DFT results

ZrSb2 (zirconium diantimonide) [I4/mcm] by HSEsol => lowest zone-center optical phonon frequency (negative if imaginary) 54.52 cm-1